Calculations on trigonal Mg$_{2}$Hg$_{2}$SSe$_{3}$ (P3m1) with HSE06 hybrid DFT (remark: without LO-TO splitting) yield a highest phonon wavenumber at q = 0 (without LO–TO splitting) of 347 cm-1.
Calculations on CaRh2GaSi (I4mm) (at 15 GPa) with r2SCAN meta-GGA (remark: without LO-TO splitting) yield a highest phonon wavenumber at q = 0 (without LO–TO splitting) of 429 cm-1.
With HSE06+D3(BJ), we obtain for rhombohedral In$_{4}$Se$_{3}$S (R3m) (under 1.5 GPa) (remark: without LO-TO splitting) a highest phonon wavenumber at q = 0 (without LO–TO splitting) of 285 cm-1.
With GFN1-xTB (tight binding), we obtain for tetragonal SnSi$_{5}$ (I$\bar{4}$m2) (remark: without LO-TO splitting) a highest phonon wavenumber at q = 0 (without LO–TO splitting) of 455 cm-1.